Computed values

With HSE06 on r2SCAN geometries, we obtain for H interstitial at the C-core 90° Shockley partial dislocation in cubic SiC in #216 (Burgers vector 1/6⟨112⟩, line along ⟨110⟩, glide plane (111), core structure: glide set, with the double-period reconstruction, one defect per 12.3 Å of line) (remark: the same calculation in r2SCAN missed its lab check in Si) a defect–dislocation binding energy at midgap EF, q = 0 at the core and q = +1 in the bulk, positive for attraction of 1.25 eV, a defect–dislocation interaction energy at defect charge q = +1, with attraction counted as positive of 1.22 eV and a defect–dislocation interaction energy at defect charge q = -1, with attraction counted as positive of 1.54 eV.
With HSE06 on r2SCAN geometries, we obtain for Si-site V at a full 60° dislocation in cubic Si in #227 (Burgers vector 1/2⟨110⟩, line along ⟨110⟩, glide plane (111), core structure: glide set, with a 5/7 ring and its core atoms paired along the line, one defect per 15.4 Å of line) (remark: the same calculation in r2SCAN missed its lab check) a defect–dislocation binding energy at midgap EF, q = 0 at the core and q = -1 in the bulk, positive for attraction of 1.14 eV and a defect–dislocation interaction energy at defect charge q = 0, with attraction counted as positive of 1.49 eV.